When MgNi2P (Pnma) is calculated with r²SCAN, the bulk modulus is 149 GPa.
We ran r²SCAN on Sn₂CdBeP₄ (I4̄, No. 82) and found that its bulk modulus is 72 GPa.
When In₃CuP₂S₂ (P4̄m2, No. 115) is calculated with r²SCAN, the bulk modulus is 70 GPa.
We ran r2SCAN+rVV10 on SnLa₂Te (C2/c, No. 15) and found that its bulk modulus is 52 GPa.
We ran r²SCAN on Zr₃SiO₈ (I4̄2m, No. 121) and found that its bulk modulus is 228 GPa.
When InTi4N3 (P63/mmc) is calculated with r²SCAN, the bulk modulus is 203 GPa.
When Cs2HfTe3O12 (R-3m) is calculated with r²SCAN, the bulk modulus is 124 GPa.
We ran r²SCAN on CrGe₂ (I4/mmm, No. 139) and found that its bulk modulus is 61 GPa.
We ran r²SCAN on In₅Cu₂Sc₄ (P2/m, No. 10) and found that its bulk modulus is 76 GPa.
When In₂Sc₄O (I4/mmm, No. 139) is calculated with r²SCAN, the bulk modulus is 83 GPa.
When double perovskite BiLuSr₂O₆ is calculated with r²SCAN, the bulk modulus is 135 GPa.
We ran r²SCAN on CoMn (Pm3̄m, No. 221) and found that its bulk modulus is 206 GPa.
We ran r²SCAN on Zr2MoPd (P4/mmm) and found that its bulk modulus is 151 GPa.
We ran r2SCAN+rVV10 on beta-K2SO4-type cesium selenate and found that its bulk modulus is 29 GPa.
We ran r2SCAN+rVV10 on Lu₃BC₃ (Cmcm, No. 63) and found that its bulk modulus is 135 GPa.
We ran r²SCAN on Ca3Lu4O9 (R32) and found that its bulk modulus is 134 GPa.
When MoZrP (P6̄2m, No. 189) is calculated with r²SCAN, the bulk modulus is 206 GPa.
We ran r²SCAN on AlIr₅Mg₂B₂ (P4/mbm, No. 127) and found that its bulk modulus is 234 GPa.
We ran r²SCAN on Cd₄Te₂SeS (I4̄, No. 82) and found that its bulk modulus is 47 GPa.
We ran r²SCAN on PbAl₂O₄ (lead aluminate) (Ama2, No. 40) and found that its bulk modulus is 74 GPa.
We ran r²SCAN on monoclinic ScOF (P21/c) and found that its bulk modulus is 156 GPa.
We ran r²SCAN on MnY₂C₄ (Ibam, No. 72) and found that its bulk modulus is 120 GPa.
When Sc₆SiSe₅ (C2/m, No. 12) is calculated with r²SCAN, the bulk modulus is 83 GPa.
We ran r²SCAN on antiperovskite InSc₃N and found that its bulk modulus is 113 GPa.